Ti4SnN2O in P-6m2 by HSE12s → density of states within about 0.2 eV of the Fermi level 0.441 states/eV per atom
HgNi in Pm-3m by r2SCAN+rVV10 → density of states within about 0.2 eV of the Fermi level 0.582 states/eV per atom, mean Fermi velocity 5.765 10⁵ m/s
TaV2SiC4 in P3m1, ε_biax = -2% in the (10-10) plane by GGA-PBEsol → density of states within about 0.2 eV of the Fermi level 0.600 states/eV per atom, energy relative to the unstrained cell 10.66 meV/atom, mean in-plane stress, positive in tension -7.428 GPa
VMnIrPt in Pmmm by LDA (VWN) (remark: doubtful) → density of states within about 0.2 eV of the Fermi level 0.635 states/eV per atom, mean Fermi velocity 4.184 10⁵ m/s, spin polarisation near the Fermi level -19.86 %, largest spin moment on one atom 2.008 μB
rutile TaO2 by LDA (VWN) → density of states within about 0.2 eV of the Fermi level 0.411 states/eV per atom
ZrGa2Si in P4/mmm, on the lattice of ZrGa2Al by LDA → density of states within about 0.2 eV of the Fermi level 0.500 states/eV per atom
VTa2N3 in R32 by HSE → density of states within about 0.2 eV of the Fermi level 0.025 states/eV per atom, shear modulus (Hill average) 267.6 GPa, Young's modulus (Hill average) 646.5 GPa, elastic constant C11 685.2 GPa, elastic constant C12 220.5 GPa, elastic constant C13 146.2 GPa
AuCu6Zn in P4/mmm, in the unit cell of NiCu6Zn by r²SCAN → density of states within about 0.2 eV of the Fermi level 0.238 states/eV per atom
2H-Au, initially HCP by HISS+SOC → density of states within about 0.2 eV of the Fermi level 0.261 states/eV per atom, mean Fermi velocity 14.76 10⁵ m/s
ScVB4 in Immm, in the unit cell of ScTaB4 by GGA-PBEsol → density of states within about 0.2 eV of the Fermi level 0.209 states/eV per atom, Drude plasma energy (mean over directions) 2.973 eV, resistivity times mean free path, ρλ (mean over directions) 24.90 10⁻¹⁶ Ω m²
V4Nb in R-3m, pressurized to 12 GPa by r²SCAN → density of states within about 0.2 eV of the Fermi level 1.518 states/eV per atom
T′-La2CuO4 in I4/mmm, -2.25% biaxial strain in (100), no Poisson relaxation by LDA → density of states within about 0.2 eV of the Fermi level 0.205 states/eV per atom, energy relative to the unstrained cell 15.20 meV/atom, mean in-plane stress, positive in tension -8.292 GPa
Pb3Zn2SeTe4 in R3m by r²SCAN → density of states within about 0.2 eV of the Fermi level 0.068 states/eV per atom
Zn4OTe3 in P-43m, +1.5% biaxial strain in the (001) plane by GGA-PBEsol (remark: doubtful) → density of states within about 0.2 eV of the Fermi level 0.236 states/eV per atom
Ag7In in Fm-3m by GGA-PBEsol → density of states within about 0.2 eV of the Fermi level 0.206 states/eV per atom
Mg2V4CN in P-3m1 by mBEEF → density of states within about 0.2 eV of the Fermi level 0.589 states/eV per atom
BiIn2SbTe6 in Pm, ε_biax = -3% in the (001) plane by rVV10 → density of states within about 0.2 eV of the Fermi level 0.144 states/eV per atom, energy relative to the unstrained cell 11.73 meV/atom, mean in-plane stress, positive in tension -1.920 GPa
HfW in Fd-3m by HISS+SOC → density of states within about 0.2 eV of the Fermi level 0.712 states/eV per atom, mean Fermi velocity 6.272 10⁵ m/s
Zr2RuSi2 in Immm, ε = +1% along [001], all other strain components zero by r2SCAN+SOC → density of states within about 0.2 eV of the Fermi level 0.519 states/eV per atom, energy relative to the unstrained cell 1.668 meV/atom, uniaxial stress, positive in tension 3.146 GPa
NbPd6Ga in P4/mmm, in the unit cell of NbNi6Ga by HSE → density of states within about 0.2 eV of the Fermi level 0.135 states/eV per atom
Mg2Ni3As in R-3m by rev-vdW-DF2 → density of states within about 0.2 eV of the Fermi level 0.543 states/eV per atom
SrAu2Ga in R-3m by GGA-PBEsol → density of states within about 0.2 eV of the Fermi level 0.439 states/eV per atom, mean Fermi velocity 8.253 10⁵ m/s, shear modulus (Hill average) 24.35 GPa, Young's modulus (Hill average) 64.58 GPa, elastic constant C11 119.2 GPa, elastic constant C12 60.76 GPa
Ir5Au in P4/mmm by GGA-PBEsol → density of states within about 0.2 eV of the Fermi level 0.915 states/eV per atom, shear modulus (Hill average) 157.2 GPa, Young's modulus (Hill average) 406.4 GPa, elastic constant C11 608.9 GPa, elastic constant C12 177.7 GPa, elastic constant C13 232.2 GPa
VPdS2 in P-6m2 by HSE → density of states within about 0.2 eV of the Fermi level 0.323 states/eV per atom, mean Fermi velocity 4.609 10⁵ m/s